Simulation summary

When F interstitial in amorphous In-Ga-Zn-O (In:Ga:Zn = 2:2:1) (at a site where it rests at charge -1 as a fluoride ion, with F bonded to Zn at 1.96 Å, In at 2.10 Å, Fermi level at the conduction band minimum, against ½F2) is calculated with HISS (remark: a learned potential made the glass; not checked against measurements; one site in one model), the formation energy in charge state -1 is -4.17 eV.
When the reaction Si-N + H2O → Si-OH + H-N of one molecule with one Si-N bond in hydrogenated amorphous silicon carbonitride (SiCN:H) with 39% H (modelled as Si36N22C28H54) (at one 1.72 Å bond picked as typical, with the attacked Si bonded to 4 N, and the leaving N to 3 Si at angles of 120° and 127° to the bond, in the product) is calculated with r²SCAN+rVV10 (remark: the glass is a bond-switching model; other bonds change too; the attacked bond doesn't fully break), the partial charge of the attacked silicon from Bader analysis is 3.09 e, the partial charge (Bader) on the leaving N is -2.03 e, the Bader charge on the O atom of the molecule is -1.50 e and the q_Bader(transferred H) is 0.45 e.
We ran HISS on H_i point defect near the interface of a-Al₂O₃ on a-In₃GaZn₂O₈ (0.2 Å into the amorphous Al2O3 from interface 2, bonded to 1 O at charge +1, bonded to 1 Ga at charge -1) (remark: one site in one model; one charge is only metastable; the H stays a proton, with its electrons on the stack's own atoms; the same calculation in HSE06 missed its lab check) and found that its (+1/0) charge transition level above the VBM of amorphous In₃GaZn₂O₈ is 5.12 eV.
We ran DFT (r2SCAN) on a Zn atom (bonded to 4 O; 2.39 Å from the defect) at interstitial H (charge -1; as a hydroxyl; nearest metals Zn at 2.4 Å, Zn at 2.6 Å, Zn at 2.7 Å, Zn at 2.7 Å and Zn at 2.9 Å) in indium zinc oxide (amorphous, 1 In per 1 Zn) (remark: such values missed their lab check; a learned potential made the glass; it may ionize in a larger cell; metals trap two of the electrons, and in HSE06 such forms are almost never as stable as charge +1; includes a lasting rearrangement of the glass) and found that its QCC C_Q for Zn-67 is 17.7 MHz and its ηQ is 0.58.
We ran HSE06 + Boltzmann transport with a constant mean free path on Au₃In₃Sr [Pmmn] (r2SCAN structure, axes a < b < c) (remark: not checked against measurements) and found that its transverse orbital magnetoresistance Δρ/ρ at Bλ = 100 T nm (averaged over three axes) is 4.3 %, its transverse orbital magnetoresistance Δρ/ρ at Bλ = 1000 T nm (averaged over three axes) is 77 %, its orbital contribution to the longitudinal magnetoresistance at Bλ = 100 T nm, averaged over x, y and z is 2.8 % and its orbital contribution to the longitudinal magnetoresistance at Bλ = 1000 T nm, averaged over x, y and z is 31 %.
When the reaction C3H8Cl2NSi* + H* → C3H9Cl2NSi at a full inhibitor layer of trichloro(propyl)silane (bound by Si(nPr)Cl3 + H* → SiC3H7Cl2* + HCl; 2.6 per nm²) on NH₂/NH-terminated amorphous Si₃N₄ (4.3 NH₂/nm², 4.3 NH/nm²) (1.16 nm² cell) is calculated with rev-vdW-DF2//r²SCAN+rVV10 (remark: r2SCAN+rVV10 missed its lab check on layers' densities and losses; its edge-sharing tetrahedra may be unusually reactive; one patch of a glass that a learned potential made; other bonds change too; the slab has a lower form), the E_rxn, adsorbed final state is 1.96 eV, the energy of reaction to the separated products is 2.82 eV and the by-product desorption energy is 0.86 eV.
We ran r²SCAN + spin-orbit coupling on hexagonal Laves phase Be₂Re (remark: not checked against measurements) and found that its spin-summed Fermi surface area is 30.3 Å⁻², its vF (Fermi-surface average) is 6.08 ×10⁵ m/s and its Fermi-level DOS per atom is 0.330 states/(eV atom).
When gaseous AlCl(NH2)2 (name: diamidochloroaluminium) is calculated with ωB97M-V//ωB97X-D3(BJ) (remark: the ion is at best metastable), the excess-electron orbital RMS radius (optimised anion) is 2.3 Å.
We ran r²SCAN+rVV10//PBE0-D3(BJ) on the gas-phase reaction Co(Me-amd)2 → Co(Me-amd) + Me-amd (Me-amd: N,N'-dimethylacetamidinate) (remark: not checked against measurements; a ground state's spin is unsure) and found that its reaction enthalpy at 298 K is 385.7 kJ/mol.
We ran hybrid DFT (HSE06) on C substituting for S in 3R-MoS₂ [R3m] (on the 3a site with 3 Mo neighbours at a mean 2.40 Å) and found that its E_ZPL (electron capture, initial charge 0) is 0.70 eV, its relaxation energy E_rel (electron capture, initial charge 0) is 0.19 eV, its average phonon energy for electron capture in charge state 0 is 53 meV, its lower bound on the Huang–Rhys factor S for electron capture in charge state 0 is 3.5, its classical nonradiative multiphonon (NMP) barrier for electron capture in charge state 0 is 0.35 eV and its peak photon energy emitted if electron capture by the 0 charge state is radiative is 0.51 eV.
When As substituting for O in monoclinic HfO₂ [P2₁/c] (in its lowest form at each charge) is calculated with DD-r²SCAN (remark: not checked against measurements), the ε(+/−) − Ev is 3.95 eV, the pressure coefficient of the (+1/-1) charge transition level with respect to the valence band edge is -5 meV/GPa and the pressure dependence of the (+1/-1) level depth below EC, d(EC − ET)/dP is 12 meV/GPa.
We ran rev-vdW-DF2 on NO_ads → N_ads + O_ads on the (111) surface of rhodium (remark: this method missed its lab check) and found that its Ea from the adsorbed reactant is 1.52 eV.